{"formula": "NaGeBr3", "sg": "R3c", "xc": "r²SCAN+rVV10", "me* [mₑ]": 0.68}
{"formula": "C14H20ClN", "sg": "P21", "xc": "r²SCAN+rVV10", "me* [mₑ]": 5.80}
{"formula": "BiIn2GaSe6", "sg": "C2/c", "xc": "r²SCAN+rVV10", "me* [mₑ]": 0.46}
{"formula": "monoclinic La4AsN2Te2", "sg": "C2/m, No. 12", "xc": "r²SCAN+rVV10", "me* [mₑ]": 4.50}
{"formula": "trigonal RbMgCrCl6", "sg": "P312, No. 149", "xc": "r²SCAN+U+rVV10", "me* [mₑ]": 14.00}
{"formula": "trigonal Sr2CaSe3", "sg": "P-3m1, No. 164", "xc": "r²SCAN+rVV10", "me* [mₑ]": 0.39}
{"formula": "tetragonal Ba2HI2F", "sg": "P-4m2, No. 115", "xc": "r²SCAN+rVV10", "me* [mₑ]": 0.54}
{"formula": "monoclinic ordered AuIn0.5Ga0.5O3", "sg": "C2/c, No. 15", "xc": "r2SCAN", "me* [mₑ]": 1.10}
{"formula": "triclinic Cs2TlV3F12", "sg": "P-1, No. 2", "xc": "r²SCAN+U", "me* [mₑ]": 35.00}
{"formula": "Ba(H2PO4)2", "sg": "Pccn", "xc": "r2SCAN", "me* [mₑ]": 0.51}
{"formula": "calcite CaCO3", "sg": "R-3c", "xc": "r2SCAN", "me* [mₑ]": 2.10}
{"formula": "CsCuF5", "sg": "Immm", "xc": "r2SCAN", "me* [mₑ]": 0.81}